DFT results

When trigonal InBNAs in P3m1 is calculated with GGA-PBE, the min. optical phonon freq. at Γ (imag. as negative) is 92.00 cm^-1.
When vacancy-ordered double perovskite rubidium hexachlorotellurate(IV) is calculated with DFT-LDA, the min. optical phonon freq. at Γ (imag. as negative) is 10.95 cm^-1.